Simulation summary

1. HfTiNbPb in P4mm, No. 99: PET-MAD-S 1.6 (machine-learned potential) bulk modulus 106 GPa
2. Sc$_{2}$Rh$_{4}$TlAl in P4/mmm, No. 123: MACE-MPA-0 (machine-learned potential) bulk modulus 156 GPa
3. AuCuAgSn in Ama2: PET-OMat-S (machine-learned potential) bulk modulus 77 GPa
4. Ag$_{3}$Cd$_{2}$AsO$_{6}$ in C2/m, No. 12: DFT-PBEsol bulk modulus 117 GPa
5. Ru$_{6}$HfGe$_{4}$ in P-6m2, No. 187: DFT-PBEsol bulk modulus 230 GPa
6. BaCu$_{2}$Ga$_{5}$ in Immm, No. 71: DFT-r2SCAN bulk modulus 67 GPa
7. BaBi in P-6m2, No. 187: DFT-PBEsol bulk modulus 28 GPa
8. Bi$_{2}$Se$_{2}$Te in R3m, No. 160: PET-OMAD-S+D3(BJ) (machine-learned potential) bulk modulus 46 GPa